Simulation summary

Compound; Space group; Case; Method; Remark; Result; experimental value
Fe1 Ge3 La1; I4mm; (001) in-plane biaxial strain of -2.25%; PBEsol; -; "density of states within about 0.2 eV of the Fermi energy 0.466 states/eV per atom; strain-induced change in total energy 12.25 meV atom⁻¹; half-trace of the in-plane stress tensor (compression negative) -4.989 GPa"; -
As1 Ga4 N3; P3m1; -; rVV10; -; density of states within about 0.2 eV of the Fermi energy 0.111 states/eV per atom; -
Ba3Li2Zn; P4/mmm; -; PBEsol; -; "density of states within about 0.2 eV of the Fermi energy 1.143 states/eV per atom; GH 9.20 GPa; Hill-averaged Young's modulus 22.56 GPa; c11 25.77 GPa; c12 8.45 GPa; c13 9.65 GPa"; -
Au1 Cu1 Mg1 Y1; F-43m; -; LAK; -; "density of states within about 0.2 eV of the Fermi energy 0.592 states/eV per atom; Fermi-surface average of vF 6.169 10⁵ m/s"; -
Hf1 Pt2 Zn1; P4/mmm; -; OFR2; -; density of states within about 0.2 eV of the Fermi energy 0.560 states/eV per atom; -
Ba2 La1 O6 Zr1; C2/m; at a pressure of 8 GPa; PBEsol; -; density of states within about 0.2 eV of the Fermi energy 0.790 states/eV per atom; -
Mn2 Os1 Si1; Pmmm; (100) in-plane biaxial strain of +1.2%; PBEsol+SOC; doubtful; "density of states within about 0.2 eV of the Fermi energy 0.548 states/eV per atom; maximum site-projected spin moment 2.699 μ_B; largest single-atom μ_orb (magnitude) 0.044 μ_B"; -
Ir2 La2 Ni1; Immm; -; LDA; -; density of states within about 0.2 eV of the Fermi energy 0.513 states/eV per atom; -
La1 Sb2 Se2 Y3; Pm; (100) plane strained biaxially by -1.5%, remaining dimensions unchanged; r²SCAN; -; "density of states within about 0.2 eV of the Fermi energy 0.388 states/eV per atom; strain-induced change in total energy 6.261 meV atom⁻¹; half-trace of the in-plane stress tensor (compression negative) -2.459 GPa"; -
Zr2CoNi; P21/m; -; HISS; -; density of states within about 0.2 eV of the Fermi energy 0.596 states/eV per atom; -
WS2; R-3m; -; LDA (VWN); -; "density of states within about 0.2 eV of the Fermi energy 0.377 states/eV per atom; Fermi-surface average of vF 4.486 10⁵ m/s"; -
Al1 N3 P1 Sb3; P3m1; cell parameters taken from In3AlN3P; HSE06; -; density of states within about 0.2 eV of the Fermi energy 0.268 states/eV per atom; -
Fr2AgCl5; P4/mmm; -; v2-sregTM; -; density of states within about 0.2 eV of the Fermi energy 0.508 states/eV per atom; -
Heusler ZrNi2Sn; -; cell parameters taken from NbNi2Sn; optB86b-vdW; -; "density of states within about 0.2 eV of the Fermi energy 0.551 states/eV per atom; Fermi-surface average of vF 3.794 10⁵ m/s; maximum site-projected spin moment 0.000 μ_B"; -
Sr2 Zn1; I4/mmm; -; LDA; doubtful; "density of states within about 0.2 eV of the Fermi energy 0.786 states/eV per atom; Fermi-surface average of vF 4.361 10⁵ m/s"; -
Ge1 Si1 Ta2 Zr2; P4mm; cell parameters taken from Ta2V2GeSi; LDA; -; density of states within about 0.2 eV of the Fermi energy 0.510 states/eV per atom; -
S1 Se2 Te1 Zr2; P3m1; -; HSE06+D3(BJ); -; "density of states within about 0.2 eV of the Fermi energy 0.151 states/eV per atom; GH 28.99 GPa; Hill-averaged Young's modulus 70.31 GPa; c11 109.0 GPa; c12 19.57 GPa; c13 15.78 GPa"; -
V2CGe MAX phase; -; at a pressure of 6 GPa; LDA; -; density of states within about 0.2 eV of the Fermi energy 0.616 states/eV per atom; -
Hf1 Se1; P-6m2; -; PBEsol+SOC; -; density of states within about 0.2 eV of the Fermi energy 0.087 states/eV per atom; -
Cr1 Pd1 Pt2; P4/mmm; -; LDA+SOC; -; "density of states within about 0.2 eV of the Fermi energy 1.271 states/eV per atom; maximum site-projected spin moment 2.550 μ_B; largest single-atom μ_orb (magnitude) 0.065 μ_B"; -
AlB2-type NbB2; P6/mmm; under +3.6% shear between [11-20] and [0001]; WC; -; "density of states within about 0.2 eV of the Fermi energy 0.343 states/eV per atom; Fermi-surface average of vF 8.099 10⁵ m/s"; -
N1 Sc2 Sn2 Y2; I4/mmm; -; LDA; -; density of states within about 0.2 eV of the Fermi energy 0.853 states/eV per atom; -
Au1 Ca1; Cmcm; -; LDA; -; density of states within about 0.2 eV of the Fermi energy 0.537 states/eV per atom; -
D019 WCo3; P63/mmc; -3% biaxial strain in the (0001) plane, other dimensions held; HSE06; -; "density of states within about 0.2 eV of the Fermi energy 0.189 states/eV per atom; spin polarization P close to the Fermi level -19.85 %; maximum site-projected spin moment 1.110 μ_B"; -
TiRu2Ge; Fm-3m; -; rev-vdW-DF2; -; density of states within about 0.2 eV of the Fermi energy 0.056 states/eV per atom; -
Fe1 Ge1 N2; P63/mmc; -; LDA; -; "density of states within about 0.2 eV of the Fermi energy 0.491 states/eV per atom; spin polarization P close to the Fermi level -15.21 %; maximum site-projected spin moment 1.453 μ_B"; -
Ge1 Si1 Sn1; P3m1; -; LDA; -; density of states within about 0.2 eV of the Fermi energy 0.044 states/eV per atom; -
Ru1 Ta2 W4; R-3m; -; optB88-vdW; -; density of states within about 0.2 eV of the Fermi energy 0.644 states/eV per atom; -
Ge2 Ir1 Ru1; Pmc21; -; r²SCAN; -; density of states within about 0.2 eV of the Fermi energy 0.339 states/eV per atom; -
Cu3 Ir1; P63/mmc; -; LAK; -; density of states within about 0.2 eV of the Fermi energy 0.908 states/eV per atom; -
Cu3PTe4; P-43m; -; AM05+SOC; -; density of states within about 0.2 eV of the Fermi energy 0.399 states/eV per atom; -
L12 MnPt3; Pm-3m; (111) in-plane biaxial strain of -1%; LDA (VWN); -; "density of states within about 0.2 eV of the Fermi energy 0.877 states/eV per atom; Fermi-surface average of vF 3.808 10⁵ m/s; spin polarization P close to the Fermi level 32.14 %; maximum site-projected spin moment 3.674 μ_B"; unstrained MnPt3 (Pm-3m): ordered moment = 3.6 μB (for Mn)